First-principles data

Crystal  Space group  System  Theory  Remark  Result
Sc2PdAg  Fm-3m, cubic  neutral Ag monovacancy (V(Ag)), cell size N_atoms = 32  PBEsol+DMFT  -  largest lasting magnetic moment of any d shell in the paramagnetic regime 0.003 μ_B; largest equal-time local magnetic moment of any d shell 0.749 μ_B
Rh4Al  I4/m, tetragonal  Sn replacing Al (Sn(Al)), 25% Sn doping  PBEsol+DMFT  -  largest lasting magnetic moment of any d shell in the paramagnetic regime 0.116 μ_B; largest equal-time local magnetic moment of any d shell 1.274 μ_B
MnNi3Zn2  P4/mmm  Al substituting for Zn, 1 in 8  PBEsol+DMFT  -  largest lasting magnetic moment of any d shell in the paramagnetic regime 3.618 μ_B; largest equal-time local magnetic moment of any d shell 3.755 μ_B
Mn2GeI6  P-31m, trigonal  2D slab, number of layers: 1  PBEsol+DMFT  not the ground state  largest lasting magnetic moment of any d shell in the paramagnetic regime 4.877 μ_B; largest equal-time local magnetic moment of any d shell 4.889 μ_B
Cr3PtN  Pm-3m  -  PBEsol+DMFT  not the ground state  largest lasting magnetic moment of any d shell in the paramagnetic regime 0.794 μ_B; largest equal-time local magnetic moment of any d shell 2.195 μ_B
MnFe7(100) surface  I4/mmm, tetragonal  3.9 Å thin film  PBEsol+DMFT  -  largest lasting magnetic moment of any d shell in the paramagnetic regime 3.114 μ_B; largest equal-time local magnetic moment of any d shell 3.395 μ_B
AgFeZr2F11  C2/m, monoclinic  Y replacing Zr (Y(Zr)), 1 in every 4 substituted  PBEsol+DMFT  -  largest lasting magnetic moment of any d shell in the paramagnetic regime 3.888 μ_B; largest equal-time local magnetic moment of any d shell 3.902 μ_B
VPt3Se5Te3  P3m1, trigonal  Bi replacing Pt (Bi(Pt)) (site 3 of 3), 1 in every 9 substituted  PBEsol+DMFT  -  largest lasting magnetic moment of any d shell in the paramagnetic regime 2.096 μ_B; largest equal-time local magnetic moment of any d shell 2.561 μ_B
Sr8RuIrO12  R-3, rhombohedral  -  PBEsol+DMFT  -  largest lasting magnetic moment of any d shell in the paramagnetic regime 2.511 μ_B; largest equal-time local magnetic moment of any d shell 2.794 μ_B
ScZrCoZn  F-43m  Hf substituting for Zr, 25% Hf  PBEsol+DMFT  -  largest lasting magnetic moment of any d shell in the paramagnetic regime 0.413 μ_B; largest equal-time local magnetic moment of any d shell 1.524 μ_B
Ta2MoN3  P-6m2, hexagonal  P replacing N (P(N)) (next to 6 Ta), 1 in every 12 substituted  PBEsol+DMFT  -  largest lasting magnetic moment of any d shell in the paramagnetic regime 0.124 μ_B; largest equal-time local magnetic moment of any d shell 1.686 μ_B
AgNi2AsO6  R3, rhombohedral  Pb replacing Ag (Pb(Ag)), 1 in every 4 substituted  PBEsol+DMFT  -  largest lasting magnetic moment of any d shell in the paramagnetic regime 1.865 μ_B; largest equal-time local magnetic moment of any d shell 1.905 μ_B
MgCo6GaC2  Fm-3m, cubic  neutral C monovacancy (V(C)), cell size N_atoms = 40  PBEsol+DMFT  -  largest lasting magnetic moment of any d shell in the paramagnetic regime 0.542 μ_B; largest equal-time local magnetic moment of any d shell 1.523 μ_B
CoTeI  Pmmn, orthorhombic  2D slab, number of layers: 1  PBEsol+DMFT  -  largest lasting magnetic moment of any d shell in the paramagnetic regime 0.190 μ_B; largest equal-time local magnetic moment of any d shell 1.355 μ_B; ratio of the quasiparticle effective mass to the band mass 1.575
TiMnGaC  P-6m2  -  PBEsol+DMFT  -  largest lasting magnetic moment of any d shell in the paramagnetic regime 1.095 μ_B; largest equal-time local magnetic moment of any d shell 2.221 μ_B
Mn2Cr3AlSe8  R-3m, rhombohedral  S replacing Se (S(Se)) (next to 3 Cr and 1 Mn), 1 in every 16 substituted  PBEsol+DMFT  -  largest lasting magnetic moment of any d shell in the paramagnetic regime 4.784 μ_B; largest equal-time local magnetic moment of any d shell 4.808 μ_B